Simulation summary

1. planar-constrained hexagonal h-Al0.75Sc0.25N with 2.08% of the cations replaced by Zn and 2.08% by Zr, cell and ions relaxed to zero stress, single Al34Sc12ZrZnN48 SQS cell: DFT (r2SCAN) (remark: the same calculation in HSE06 missed its lab check) calculated bandgap (counting any defect levels) 2.24 eV
2. Ti-site Sn in amorphous Ti35Al15N50, averaged over the different sites: RPBE on r2SCAN geometries (remark: not checked against measurements; a learned potential made the glass; some hops don't start from their lowest state; some hops differ from the host atom's; only 1 site gave a value; sites were chosen for an easy hop of the host's atom) binding energy to a neighboring Ti vacancy (positive = attractive) 0.79 eV, difference in vacancy-mediated diffusion activation energy from Ti self-diffusion, taken as barrier difference less vacancy binding energy -0.66 eV
3. HfO2/Si(001), added O atom (bonded to 1 Si at 1.60 Å and 1 Hf at 2.08 Å with an angle of 162°; 0.6 Å into the amorphous HfO2 from the interface) at a Si dangling bond (backed by three Si) with added O (charge -1; 0.1 Å into the amorphous HfO2 from the interface) in a stack: r2SCAN ΔSCF on HSE06 geometries (remark: atoms' shifts narrowly missed their lab check; one small model of the interface) O 1s core-electron binding energy shift (ΔCEBE), zeroed at the interior average of the amorphous HfO2 film without the defect -1.01 eV
4. Tm-doped monoclinic Hf0.5Zr0.5O2 (P21/c) with Tm on 12.5% of cation sites and charge-compensating vacancies on 3.12% of O sites, cell and ions relaxed to zero stress, single Hf14Zr14Tm4O62 SQS cell: DFT (PBEsol) (remark: not checked against measurements) orientationally averaged ε_∞ 4.96
5. vitreous SrTiO3, reaction Ti-O + H2 → Ti-H + H-O of one molecule with one Ti-O bond, at one 1.98 Å bond between the attacked Ti (bonded to 5 O) and the leaving O (bonded to 3 Ti and 1 Sr, at 96°, 107° and 156° to the bond), selected for its low transition state: transition-state theory on r2SCAN+rVV10 (remark: not checked against measurements; a learned potential made the glass; other bonds change too; the search is unsure in glasses with a metal; reducing the cations instead may be far more favourable; the attacked bond doesn't fully break; no tunnelling or back reaction) log10 per-bond rate (s⁻¹, equilibrated with 1 bar of gas, 400 °C) 0.6, log10 per-bond rate (s⁻¹, equilibrated with 1 bar of gas, 900 °C) 3.1
6. indium zinc oxide (amorphous, 1 In per 2 Zn), O atom (of those within 4 Å) whose 1s level changes most at an O vacancy holding two H (charge 0): HSE06 ΔSCF on r2SCAN geometries (remark: not checked against measurements; a learned potential made the glass; some sites include a lasting rearrangement of the glass) mean O 1s core-level binding-energy shift over 8 sites (relative to the O mean in the defect-free film) -0.13 eV, O 1s BE shift vs. the defect-free film's O mean (lowest of 8 sites) -0.67 eV, O 1s chemical shift with respect to the average O 1s binding energy in the defect-free film, highest of 8 sites 0.64 eV, site-to-site variation (1σ) in the O 1s core-level shift across 8 sites 0.46 eV, chemical shift of the O 1s binding energy with respect to its average in the defect-free film, averaged over the 3 O atoms bound to 2 In and 1 Zn -0.13 eV, chemical shift of the O 1s binding energy with respect to its average in the defect-free film, averaged over the 3 O atoms bound to 2 In and 2 Zn -0.04 eV
7. rutile SnO2, pair made of Ta at the Sn position and N at the O position (Ta_Sn–N_O), most favourable atomic arrangement for each defect charge: DD-r2SCAN (remark: not checked against measurements) relaxation volume in charge state 0 0.3 Å^3, slope of the defect formation energy versus biaxial strain in the (001) plane (tensile positive) for charge state 0 -16 meV/%, formation energy change per unit tensile strain under [100] uniaxial stress, defect charge 0 -3 meV/%
8. corundum-type Ga2O3, P at the O position (P_O), 1E20 defects/cm3 of charge +5, P shifted off its lattice site (interstitial-like, adjacent vacancy), no phonon scattering by carriers, direction-averaged: PBEsol (partly with r2SCAN force constants) + T-matrix and Boltzmann transport (remark: the same calculation in r2SCAN missed its lab check on dopants that give free carriers; the defect's scattering is probably a little low) lattice thermal conductivity at 300 K with a boundary scattering length of 20 nm 4.17 W m-1 K-1, lattice thermal conductivity at 300 K with a boundary scattering length of 100 nm 5.54 W m-1 K-1, lattice thermal conductivity at 300 K with a boundary scattering length of 1000 nm 7.59 W m-1 K-1
9. the reaction SiHCl3* → SiCl3* + H* on Si-terminated tetragonal WSi2(112) precovered with 4.0 N(CH3)2 per nm², 1.24 nm² cell: harmonic transition-state theory on RPBE//rev-vdW-DF2 (remark: the barrier may be too low, as DFT didn't follow the whole path; may be too fast, as any rise to the separated fragments isn't counted) log10(reaction probability per collision from the gas) at 300 °C, site blocking by the layer ignored -16.4
10. a-InGaZnO (In:Ga:Zn = 1:4:1), In atom (bonded to 5 O; 3.34 Å from the defect) at an O vacancy holding one H (charge -1; as H on metal; the missing O was bonded to 3 Ga; nearest metals Ga at 1.6 Å, Ga at 1.7 Å, Ga at 2.1 Å, Ga at 3.4 Å and Ga at 3.5 Å): HSE06 on r2SCAN geometries (remark: such values missed their lab check, which had only other elements; a learned potential made the glass; metals trap two of the electrons, and in HSE06 such forms are almost never as stable as charge +1) ¹¹⁵In quadrupolar coupling constant C_Q 309 MHz
11. dissociation of adsorbed AlH3(N(CH3)3) into adsorbed AlH3 and adsorbed N(CH3)3 on Mo(110) with 10.7 O nm⁻² preadsorbed, 1.12 nm² of surface per periodic cell: rev-vdW-DF2 (remark: this method missed its lab check on clean surfaces' barriers; the layer rearranges into a higher form than its reference, and a lower one may exist; an adsorbed state may be short-lived; it may split as it lands; the layer has a lower arrangement that the search missed; only an estimate, as no saddle converged; further bonds break past the saddle) forward barrier E_a,fwd, referenced to the adsorbed reactant 1.19 eV
12. indium zinc oxide (amorphous, 1 In per 3 Zn), Zn atom (bonded to 5 O; to 4 O without the defect; 2.73 Å from the defect) at an O vacancy (charge +2; the missing O was bonded to 1 In and 3 Zn; nearest metals Zn at 2.3 Å, In at 2.3 Å, Zn at 2.6 Å, Zn at 2.7 Å and Zn at 2.7 Å): LAK on r2SCAN geometries (remark: such values missed their lab check; a learned potential made the glass) ⁶⁷Zn NQCC (C_Q) 26.0 MHz
13. SiH2I2 + GeH3 → SiH2I + GeH3I (abstraction, gas phase): transition-state theory with Eckart tunneling on PBE0-D3(BJ)//ωB97X-D3(BJ) log10 of the high-pressure-limit rate constant (cm³ molecule⁻¹ s⁻¹) at 100 °C -14.0, log10 of the high-pressure-limit rate constant (cm³ molecule⁻¹ s⁻¹) at 200 °C -13.8, log10 of the high-pressure-limit rate constant (cm³ molecule⁻¹ s⁻¹) at 300 °C -13.6, log10 of the high-pressure-limit rate constant (cm³ molecule⁻¹ s⁻¹) at 400 °C -13.5
14. wurtzite AlN with Ca on 12.5% of the cation sites and Sn on 12.5% of the cation sites, stress-free, one quasi-random Al36Ca6Sn6N48 cell, lowest unconstrained path found for polarization reversal in 48 formula units: r2SCAN+rVV10 average volume per cation in the transition-state structure 23.70 Å^3, ratio of lattice constants c/a at the transition state 1.596, calculated bandgap (at the transition state) 1.71 eV
15. the aqueous cleavage of the Si-Si bond of Si(OH)F-Si on an edge of a ten-atom cage cut from silicon and capped with H, as on a (100) face (a cluster model of silicon) by water (helped by NH3), 3 further explicit waters, etchant at 1 mol/L, associative path: r2SCAN-D4/SMD//B3LYP-D4 (remark: this method missed its lab check; the change with temperature is unreliable) base-10 logarithm of the per-bond Eyring rate in s⁻¹ at 80 °C and an etchant concentration of 1 mol L⁻¹ 5.8
16. an antiparallel bilayer of CdI2-type ZnBr2 on ZrSe2 with its upper layer shifted 1/6 of the cell's long diagonal from AbC CbA stacking, sites lettered from the bottom, anions in capitals, strained to a common lattice, AbC AcB is at 1/3: r2SCAN+rVV10 (remark: not checked against measurements) E − E(AbC AcB) 41.45 meV per unit cell, interlayer separation measured between the facing planes of atoms 3.542 angstrom, potential step (top vacuum minus bottom vacuum) 113.2 mV
17. Mo atom dissolved interstitially in amorphous La2Si2O7, for q = +2, averaged over cells with only the lowest-energy site of each counted: DFT (r2SCAN) (remark: this method missed its lab check; a learned potential made the glass) nearest-neighbor distance of Mo 1.98 angstrom
18. CoSi in P213, free-standing 1.77 nm thick (111) film, 28 atomic layers, unlike faces with the top one Co-terminated and cut 0.71 Å above the next Si layer: DFT (r2SCAN) (remark: magnetic here, unlike the bulk, perhaps spuriously; functionals differ widely on its moments) max. site magnetic moment 0.85 μ_B, min. on-site moment μ_min (negative if antiparallel to μ_max) -0.50 μ_B, sum of local magnetic moments per 56-atom cell 6.36 μ_B
19. wurtzite AlN alloyed with Mg and Hf at 16.7% and 16.7% of the cation sites, respectively, (0001) film, ε_xx = ε_yy = +1%, single SQS cell (Al32Mg8Hf8N48), lowest unconstrained switching pathway found, 48 f.u. switched: r2SCAN+rVV10 (remark: not checked against measurements) transition-state energy for polarization switching, relative to the initial polar state 58.7 meV per formula unit
20. a-InGaZnO (In:Ga:Zn = 1:1:4), H atom (neighbours Zn at 1.71 Å (which has 3 O), Zn at 1.75 Å (3 O), In at 2.30 Å (2 O); nearest O at 2.82 and 2.95 Å) at an O vacancy holding one H (charge 0; as H on metal; the missing O was bonded to 1 In and 2 Zn; nearest metals Zn at 1.8 Å, Zn at 1.9 Å, In at 2.5 Å, Zn at 2.8 Å and In at 3.0 Å): LAK on r2SCAN geometries (remark: a learned potential made the glass; this form is never the stable one in HSE06) N_s↑ − N_s↓ in the atom's PAW sphere 0.023 electrons
21. β-Si3N4(0001) with 6.0 NH2 and 6.0 NH per nm², etch step (*N)2(*NH)GeF + HF(g) + H2O(g) → (*N)2GeF2···*NH2 + H2O(g) (HF adding across the Ge-N back bond (to *NH), with H2O as the proton's relay; Ge in place of the reacting Si atom), 1.50 nm² cell: rev-vdW-DF2//r2SCAN+rVV10 (remark: not checked against measurements; a proton is already shared or passed in the adsorbed state) energy of co-adsorption of both molecules prior to reaction (exothermic negative) -1.29 eV
22. bulk crystalline AgCl in Fm-3m, etch reaction AgCl(s) + C2H6(g) → Ag(C2H5)(g) + HCl(g): RPBE//r2SCAN+rVV10 (remark: only r2SCAN+rVV10 has a lab check's verdict) ΔE_rxn per atom removed (overall reaction) 2.45 eV
23. amorphous InGaZnO4 with 6.9 OH per nm², band of the torsion of OH bonded to Ga (mixed with the bend of OH bonded to In and Zr; 2 modes per cell) at the reacting site after the step O-ZrCl3* + H2O → O-ZrCl2(OH)* + HCl (earlier: ZrCl4 binds at O-H and loses Cl as HCl), 1.2 nm² cell: DFT (PBEsol) (remark: such values missed their lab check in r2SCAN+rVV10; one small patch, and a learned potential made the glass; other bonds also changed, which the equation doesn't show; the product may have lower forms) ω_harm (intensity-weighted mean) 551 cm-1
24. the reaction MoH(Cp)* → Mo(Cp)* + H* on Si-terminated Mo5Si3(110): RPBE//rev-vdW-DF2 forward barrier E_a,fwd, referenced to the adsorbed reactant 0.08 eV